Calculated properties

Q: What does r²SCAN+rVV10 give for Ga3Bi5 [P-3m1]?
A: The mass density is 8.03 g/cm³, the energy above the lowest-energy combination of other phases is 10 meV atom⁻¹, the cohesive energy is 2.72 eV/atom and the DOS at EF is 0.13 per eV per atom.

Task: estimate the PBEsol result for Fe4N [I4/mmm].
Answer: mass density 7.90 g/cm³, energy above the lowest-energy combination of other phases 44 meV atom⁻¹ and DOS at EF 1.00 per eV per atom
As measured, Fe4N (E2_1 cubic, Pm-3m) has a density of 7212 kg/m³.

Task: estimate the r²SCAN result for LaAlSi2 [P-3m1].
Answer: mass density 4.24 g/cm³, energy above the lowest-energy combination of other phases -5 meV atom⁻¹, cohesive energy 4.78 eV/atom and DOS at EF 0.29 per eV per atom

Task: estimate the r²SCAN result for FeAl2Ge [Amm2].
Answer: mass density 4.92 g/cm³, energy above the lowest-energy combination of other phases 149 meV atom⁻¹, cohesive energy 3.97 eV/atom and DOS at EF 0.35 per eV per atom

Q: What does r²SCAN+rVV10 give for TiP3N6 [P21]?
A: The mass density is 3.56 g/cm³, the energy above the lowest-energy combination of other phases is 19 meV atom⁻¹ and the cohesive energy is 5.22 eV/atom.

Task: estimate the r²SCAN+rVV10 result for Ti2SeS2 [Cmc21].
Answer: mass density 4.43 g/cm³, energy above the lowest-energy combination of other phases 21 meV atom⁻¹, cohesive energy 5.29 eV/atom and DOS at EF 0.44 per eV per atom

Task: estimate the r²SCAN result for Zr3Be3Si2B [P-62m].
Answer: mass density 4.98 g/cm³, cohesive energy 5.63 eV/atom and DOS at EF 0.228 per eV per atom

Q: What does r²SCAN+rVV10 give for FeSc2TaS6 [Imma]?
A: The mass density is 4.23 g/cm³, the energy above the lowest-energy combination of other phases is 73 meV atom⁻¹, the cohesive energy is 5.54 eV/atom and the DOS at EF is 0.09 per eV per atom.

Q: What does r²SCAN give for Cr3Co7Ga6 [R-3m]?
A: The mass density is 8.73 g/cm³, the energy above the lowest-energy combination of other phases is 49 meV atom⁻¹, the cohesive energy is 3.88 eV/atom and the DOS at EF is 0.48 per eV per atom.

Q: What does r²SCAN give for PtSi3 [R-3m]?
A: The mass density is 6.60 g/cm³, the energy above the lowest-energy combination of other phases is 28 meV atom⁻¹, the cohesive energy is 5.24 eV/atom and the DOS at EF is 0.15 per eV per atom.

Task: estimate the r²SCAN result for ZnSc2S4 [P4/mmm].
Answer: mass density 3.47 g/cm³, energy above the lowest-energy combination of other phases 305 meV atom⁻¹ and cohesive energy 4.59 eV/atom

Q: What does r²SCAN give for Sr2CaH6 [P-62m]?
A: The mass density is 3.01 g/cm³, the energy above the lowest-energy combination of other phases is 14 meV atom⁻¹ and the cohesive energy is 2.84 eV/atom.